DFT results

When Na6CrS4 (space group P63mc) (spins alternating (0001) planes) is calculated with GGA-PBEsol, the calculated VBM–CBM gap is 0.00 eV.

We ran SCAN on Ge2Zn2STe3 (space group P4/mmm) and found that its calculated VBM–CBM gap is 0.00 eV.

When 3R-MoS2 (+3% [1-100]/[0001] shear strain) is calculated with HSE06+D3, the calculated VBM–CBM gap is 1.57 eV.

When MoIr7 (space group P-6m2) is calculated with r2SCAN meta-GGA, the calculated VBM–CBM gap is 0.00 eV.

When AgLi2InF6 (space group R3) is calculated with vdW-DF3-opt1, the calculated VBM–CBM gap is 1.79 eV.

We ran HSE06 hybrid DFT on V3B2 (space group P4/mbm) ((001)-plane biaxial strain: +1.6%, cell clamped out of plane) and found that its calculated VBM–CBM gap is 0.00 eV. Experimentally, unstrained V3B2 (P4/mbm) has a band gap of 0 eV (metallic, no gap).

When MnSeO4 (space group Cmcm) (-2.25% biaxial strain in the (001) plane) is calculated with GGA-PBEsol (remark: doubtful: the gap is so narrow that the bands may be crossed or inverted), the calculated VBM–CBM gap is 0.06 eV.

When IrCo3Ni (space group Imm2) ((010) biaxial strain, ε = +2%) is calculated with PBEsol+DMFT, the calculated VBM–CBM gap is 0.00 eV.

When Zn4S3Te (space group R3m) (at 4 GPa) is calculated with r2SCAN meta-GGA, the calculated VBM–CBM gap is 0.83 eV.

We ran MS-B86bl on Ti4RuRh (space group P4/mmm) (remark: doubtful: the cell isn't fully relaxed) and found that its calculated VBM–CBM gap is 0.00 eV.

When In6WO12 (space group R-3) is calculated with HSE06 hybrid DFT, the calculated VBM–CBM gap is 3.66 eV.

We ran r²SCAN+D3(BJ) on VF4 (space group P21/c) (spin-polarized, FM) and found that its calculated VBM–CBM gap is 1.11 eV.

When Li2HgSiSe4 (space group C2) is calculated with HSE06 hybrid DFT, the calculated VBM–CBM gap is 2.93 eV.

When C2H6Se2 (space group P212121) is calculated with HSE06+D3(BJ), the calculated VBM–CBM gap is 4.50 eV.

We ran HSE06 hybrid DFT on KInS2 (space group Pccn) (on the lattice of AgInS2) (remark: doubtful: a control may not isolate what it is meant to, or may not be quite as described) and found that its calculated VBM–CBM gap is 2.57 eV.

We ran MS-PBEl on C3H12AlN (space group R3m) and found that its calculated VBM–CBM gap is 6.08 eV.